Computed values

Compound  Case  Method  Remark  Stable charge with the Fermi level at the VBM of 4H-SiC [e]  Stable charge with the Fermi level at the CBM of 4H-SiC [e]
C dangling bond back-bonded to three Si atoms near the SiO2/4H-SiC(11-20) interface  4H-SiC side, 0.9 Å from interface no. 1  TASK  one site in one model; shallow levels aren't counted  0.00  -1